{"formula": "Ti4CN3", "sg": "Cmmm, orthorhombic", "case": "+2.4% uniaxial deformation along [001]", "xc": "DFT (PBE)", "a [angstrom]": 6.003, "b [angstrom]": 8.511, "c-axis lattice parameter [angstrom]": 3.089, "ρ [g/cm^3]": 5.166, "mean nearest-neighbor separation [angstrom]": 2.124, "d_min(N–first shell) [angstrom]": 2.128}
{"formula": "Cu2MgSiO4", "sg": "P-3m1, trigonal", "xc": "DFT (PBE)", "a [angstrom]": 2.950, "c-axis lattice parameter [angstrom]": 11.67, "ρ [g/cm^3]": 4.598, "mean nearest-neighbor separation [angstrom]": 1.858}
{"formula": "NaInZr2O6", "sg": "P4/mmm", "xc": "DFT (PBEsol)", "a [angstrom]": 4.069, "c-axis lattice parameter [angstrom]": 8.175, "ρ [g/cm^3]": 5.108, "mean nearest-neighbor separation [angstrom]": 2.188}
{"formula": "ordered Mg0.5Zn0.5O", "sg": "Cm, monoclinic", "case": "(001) plane strained biaxially by +0.75%", "xc": "DFT (PBEsol)", "a [angstrom]": 11.80, "b [angstrom]": 3.295, "c-axis lattice parameter [angstrom]": 5.584, "ρ [g/cm^3]": 4.234, "mean nearest-neighbor separation [angstrom]": 1.972, "d_min(O–first shell) [angstrom]": 1.968}
{"formula": "W2MoGe2Si4", "sg": "Cm, monoclinic", "case": "-1.5% uniaxial deformation along [010]", "xc": "DFT (PBEsol)", "a [angstrom]": 8.586, "b [angstrom]": 3.183, "c-axis lattice parameter [angstrom]": 9.761, "ρ [g/cm^3]": 9.700, "mean nearest-neighbor separation [angstrom]": 2.597, "d_min(Ge–first shell) [angstrom]": 2.631}
{"formula": "Al2BN3", "sg": "P3m1, trigonal", "case": "at a pressure of 2 GPa", "xc": "r2SCAN meta-GGA", "a [angstrom]": 2.941, "c-axis lattice parameter [angstrom]": 14.26, "ρ [g/cm^3]": 3.321, "mean nearest-neighbor separation [angstrom]": 1.714, "d_min(N–first shell) [angstrom]": 1.513, "distance from N to its farthest first-shell neighbor [angstrom]": 1.886}
{"formula": "CdSnO2", "sg": "P4/nmm, tetragonal", "case": "at a pressure of 0.5 GPa", "xc": "rVV10", "a [angstrom]": 4.084, "c-axis lattice parameter [angstrom]": 8.053, "ρ [g/cm^3]": 6.506, "mean nearest-neighbor separation [angstrom]": 2.252, "d_min(O–first shell) [angstrom]": 2.232, "distance from O to its farthest first-shell neighbor [angstrom]": 2.311}
{"formula": "AuCu5Sn6", "sg": "C2/m", "case": "+0.5% uniaxial strain along [100]", "xc": "DFT (PBEsol)", "a [angstrom]": 21.72, "b [angstrom]": 4.138, "c-axis lattice parameter [angstrom]": 5.095, "ρ [g/cm^3]": 8.897, "mean nearest-neighbor separation [angstrom]": 2.612, "d_min(Au–first shell) [angstrom]": 2.548}
{"formula": "Ge3C2", "sg": "Imm2, orthorhombic", "xc": "rev-vdW-DF2", "a [angstrom]": 2.986, "b [angstrom]": 3.000, "c-axis lattice parameter [angstrom]": 31.50, "ρ [g/cm^3]": 5.694, "mean nearest-neighbor separation [angstrom]": 2.085, "d_min(C–first shell) [angstrom]": 1.720}
{"formula": "SrPbTi2O6", "sg": "Fm-3m, cubic", "case": "+1.5% uniaxial deformation along [111]", "xc": "DFT (PBE)", "a [angstrom]": 7.932, "ρ [g/cm^3]": 6.478, "mean nearest-neighbor separation [angstrom]": 2.144, "d_min(O–first shell) [angstrom]": 1.983, "distance from O to its farthest first-shell neighbor [angstrom]": 1.983, "average transverse strain [%]": -0.366}
{"formula": "BiSb3Se2Te4", "case": "2D form", "xc": "DFT (PBEsol)", "a [angstrom]": 4.183, "b [angstrom]": 7.257, "mean nearest-neighbor separation [angstrom]": 2.969, "thickness excluding van der Waals radii [angstrom]": 7.091, "d_min(Te–first shell) [angstrom]": 2.938, "distance from Te to its farthest first-shell neighbor [angstrom]": 3.041}
{"formula": "VW2NbS8", "sg": "P3m1", "case": "+0.75% biaxial strain in the (0001) plane", "xc": "PBE+D3(BJ)", "a [angstrom]": 3.211, "c-axis lattice parameter [angstrom]": 23.79, "ρ [g/cm^3]": 6.004, "mean nearest-neighbor separation [angstrom]": 2.411, "d_min(V–first shell) [angstrom]": 2.360, "distance from V to its farthest first-shell neighbor [angstrom]": 2.364}
{"formula": "TaNb2CN2", "sg": "Imm2", "case": "+2% biaxial strain in the (010) plane", "xc": "DFT (PBE)", "a [angstrom]": 3.192, "b [angstrom]": 4.368, "c-axis lattice parameter [angstrom]": 9.810, "ρ [g/cm^3]": 9.878, "mean nearest-neighbor separation [angstrom]": 2.180, "d_min(N–first shell) [angstrom]": 2.192}
{"formula": "Na2CoSnO4", "sg": "C2/m, monoclinic", "case": "(001) plane strained biaxially by -2%", "xc": "r2SCAN meta-GGA", "a [angstrom]": 10.60, "b [angstrom]": 3.050, "c-axis lattice parameter [angstrom]": 5.527, "ρ [g/cm^3]": 5.423, "mean nearest-neighbor separation [angstrom]": 2.143, "d_min(Co–first shell) [angstrom]": 2.091}
{"formula": "KInS2", "sg": "R-3m, rhombohedral", "case": "(0001) plane strained biaxially by -0.75%", "xc": "DFT (PBEsol)", "a [angstrom]": 3.848, "c-axis lattice parameter [angstrom]": 21.80, "ρ [g/cm^3]": 3.885, "mean nearest-neighbor separation [angstrom]": 2.764, "d_min(S–first shell) [angstrom]": 2.643, "distance from S to its farthest first-shell neighbor [angstrom]": 2.643, "measured": "KInS2 (α-NaFeO2 type, R-3m): a = 3.875, c = 21.794 Å (normal conditions, quenched high-pressure phase)"}
{"formula": "ordered In0.75Al0.25N", "sg": "Pm, monoclinic", "xc": "r2SCAN meta-GGA", "a [angstrom]": 5.552, "b [angstrom]": 3.417, "c-axis lattice parameter [angstrom]": 5.969, "ρ [g/cm^3]": 6.268, "mean nearest-neighbor separation [angstrom]": 2.021, "β (conventional cell) [°]": 90.23}